Crystal	Space group	System	Functional	Remark	Result
orthorhombic MnRbO4	#62	(001)-oriented surface, 3.8-Å-thick slab	r2SCAN+SOC	-	electron affinity 5.00 eV
orthorhombic ZnCu14Ge	#38	-	r2SCAN	-	density of states within about 0.4 eV of the Fermi energy 0.295 states/eV per atom
cubic Ga2Ti3O	#213	Al_Ga, substitution level 1/8	rev-vdW-DF2	doubtful: it includes the strain energy of another functional's geometry	substitution energy 0.04 eV
monoclinic In2SrBa2As4	#12	(010)-oriented surface, 4.3-Å-thick slab	LDA	doubtful: it includes the strain energy of another functional's geometry	surface energy per unit area 0.76 J/m2